Compound & Space group & Case & Theory & Remark & Result \\
\hline
lithium bromide & P6$_{3}$/mmc, no. 194 & neutral Li self-interstitial, calculated in a cell of 48 atoms & PBE & doubtful & net spin moment of the cell 0.248 μB; largest spin moment on one atom 0.004 μB \\
Cs$_{3}$Rb$_{3}$Cl$_{3}$IBr$_{2}$ & Cmm2, no. 35 & S substitutional on Br, 1 out of 6 & HSE06 & - & theoretical widest gap near the Fermi level 3.114 eV; theoretical gap between filled and empty levels 1.541 eV; net spin moment of the cell 1 μB; largest spin moment on one atom 0.811 μB \\
YScInN3 & P3m1 & (11-20) surface, 6.6 Å film & PBEsol & - & surface energy 2.03 J/m2 \\
Janus SnSSe & - & nanosheet, 2 ML & PBE+D3(BJ) & - & mean electron mass 0.34 m_e \\
InGaAlN3 & P21 & - & PBEsol & - & lattice constant a 5.662 Å; lattice constant b 5.274 Å; lattice constant c 5.667 Å; density 5.739 g/cm³; mean distance to the nearest neighbour 1.944 Å; β of the conventional cell 119.9 ° \\
hafnium(IV) silicate & I4$_{1}$/amd, no. 141 & (110) facet, 9.4-Å-thick slab & PBE & - & mean distance to the nearest neighbour 1.736 Å; distance between the film's outermost nuclei 8.963 Å; shortest distance between two atoms 1.639 Å \\
w-indium mononitride & - & (11-20) facet, 5.3-Å-thick slab & PBE & - & ionization energy 5.24 eV \\
ZnSnCTe & R3m & (11-20) surface, 3.8 Å film & WC & - & ionization energy 5.12 eV \\